Calculated properties

amorphous Ga-Zn oxide (Ga:Zn = 2:1), Ga atom (bonded to 4 O; 3.83 Å from the defect) at an O vacancy holding two H (charge +2; as one H on metal and a hydroxyl; the missing O was bonded to 2 Ga and 1 Zn; nearest metals Ga at 1.8 Å, Ga at 1.9 Å, Zn at 3.2 Å, Ga at 3.4 Å and Ga at 3.5 Å) by LAK on r2SCAN geometries (remark: such values missed their lab check; a learned potential made the glass) => ⁷¹Ga quadrupole coupling C_Q (eQV_zz/h) 19.6 MHz
amorphous ternary oxide containing gallium and zinc in a mole ratio of 1 to 1, Ga atom (bonded to 4 O; 3.04 Å from the defect) at interstitial H (charge +1; as a hydroxyl; nearest metals Ga at 2.4 Å, Ga at 2.5 Å, Zn at 2.8 Å, Zn at 2.8 Å and Ga at 3.0 Å) by HSE06 on r2SCAN geometries (remark: such values missed their lab check; a learned potential made the glass) => ⁷¹Ga quadrupole coupling C_Q (eQV_zz/h) 12.8 MHz
amorphous Ga-Zn oxide (Ga:Zn = 5:1), Ga atom (bonded to 5 O; 3.15 Å from the defect) at interstitial H (charge -1; as H on metal; nearest metals Ga at 1.6 Å, Ga at 1.7 Å, Ga at 2.8 Å, Ga at 3.0 Å and Ga at 3.1 Å) by r2SCAN (remark: such values missed their lab check; a learned potential made the glass; usually not the lowest form at this charge; the sign means little, as η is near 1) => ⁷¹Ga quadrupole coupling C_Q (eQV_zz/h) 16.0 MHz, ηQ 0.98
amorphous In-Ga oxide (In:Ga = 1:5), Ga atom (bonded to 4 O; 3.64 Å from the defect) at an O vacancy holding one H (charge +1; as H on metal; the missing O was bonded to 1 In and 2 Ga; nearest metals Ga at 1.6 Å, Ga at 2.0 Å, In at 2.5 Å, Ga at 3.3 Å and Ga at 3.6 Å) by HSE06 on r2SCAN geometries (remark: such values missed their lab check; a learned potential made the glass; the sign means little, as η is near 1) => ⁷¹Ga quadrupole coupling C_Q (eQV_zz/h) -11.6 MHz
amorphous Ga2O3, Ga atom (bonded to 4 O at 1.81 to 1.92 Å) (the lower in coupling of 2 such), defect-free, quenched sample 8 by LAK on r2SCAN geometries (remark: such values missed their lab check; a learned potential made the glass; the sign means little, as η is near 1) => ⁷¹Ga quadrupole coupling C_Q (eQV_zz/h) -17.8 MHz
amorphous ternary oxide containing indium and gallium in a mole ratio of 1 to 2, Ga atom (bonded to 5 O; 3.22 Å from the defect) at interstitial H (charge -1; as H on metal; nearest metals Ga at 1.6 Å, Ga at 1.8 Å, Ga at 2.9 Å, Ga at 3.1 Å and In at 3.2 Å) by r2SCAN (remark: such values missed their lab check; a learned potential made the glass; usually not the lowest form at this charge; includes a lasting rearrangement of the glass) => ⁷¹Ga quadrupole coupling C_Q (eQV_zz/h) 9.0 MHz, ηQ 0.79
amorphous In-Ga-Zn-O (In:Ga:Zn = 1:4:1), Ga atom (bonded to 4 O; 3.22 Å from the defect) at an O vacancy (charge +2; the missing O was bonded to 2 Ga and 1 Zn; nearest metals Ga at 2.2 Å, Zn at 2.5 Å, Ga at 2.9 Å, Ga at 3.0 Å and Ga at 3.2 Å) by r2SCAN (remark: such values missed their lab check; a learned potential made the glass; includes a lasting rearrangement of the glass) => ⁷¹Ga quadrupole coupling C_Q (eQV_zz/h) -24.3 MHz, ηQ 0.59
amorphous In-Ga-Zn-O (In:Ga:Zn = 1:3:2), Ga atom (bonded to 4 O; 2.88 Å from the defect) at an O vacancy (charge 0; the missing O was bonded to 2 Ga and 1 Zn; nearest metals Ga at 1.5 Å, Ga at 1.5 Å, Zn at 2.0 Å, Ga at 2.9 Å and Zn at 3.5 Å) by r2SCAN (remark: such values missed their lab check; a learned potential made the glass) => ⁷¹Ga quadrupole coupling C_Q (eQV_zz/h) 23.7 MHz, ηQ 0.67
amorphous In-Ga-Zn oxide (In:Ga:Zn = 2:3:1), Ga atom (bonded to 4 O at 1.81 to 1.89 Å), defect-free, quenched sample 5 by LAK on r2SCAN geometries (remark: such values missed their lab check; a learned potential made the glass; the sign means little, as η is near 1) => ⁷¹Ga quadrupole coupling C_Q (eQV_zz/h) 21.1 MHz
amorphous ternary oxide containing indium and gallium in a mole ratio of 2 to 1, Ga atom (bonded to 5 O; 3.88 Å from the defect) at an O vacancy holding one H (charge +1; as H on metal; the missing O was bonded to 4 In; nearest metals In at 2.0 Å, In at 2.3 Å, In at 2.4 Å, In at 2.5 Å and In at 3.3 Å) by r2SCAN (remark: such values missed their lab check; a learned potential made the glass; includes a lasting rearrangement of the glass) => ⁷¹Ga quadrupole coupling C_Q (eQV_zz/h) -9.4 MHz, ηQ 0.56
non-crystalline InGaZnO4 formed by cooling at 3 kelvin per picosecond, Ga atom (bonded to 4 O; 3.78 Å from the defect) at an O vacancy (charge 0; the missing O was bonded to 2 In and 1 Ga; nearest metals In at 1.4 Å, In at 2.3 Å, Ga at 2.4 Å, In at 3.1 Å and Zn at 3.2 Å) by LAK on r2SCAN geometries (remark: such values missed their lab check; a learned potential made the glass) => ⁷¹Ga quadrupole coupling C_Q (eQV_zz/h) 19.3 MHz